{"compound": "gas-phase dissociation TaF5(PMe3)⁻ → TaF4(PMe3)⁻ (as loosely held pieces) + F", "method": "ωB97M-V//ωB97X-D3(BJ)", "remark": "not checked against measurements", "E_diss at 0 K [eV]": 5.60}
{"compound": "iridium", "space_group": "Fm-3m", "system": "stretched along [210], otherwise unconstrained", "method": "r2SCAN", "remark": "past the first instability in r2SCAN", "transverse strain ε_[001] under an applied tensile strain of 8.8% [%]": -2.9, "transverse strain ε_[001] under an applied tensile strain of 10% [%]": -3.5, "transverse strain ε_[001] under an applied tensile strain of 11.2% [%]": -4.2, "transverse strain ε_[001] under an applied tensile strain of 12.5% [%]": -5.0}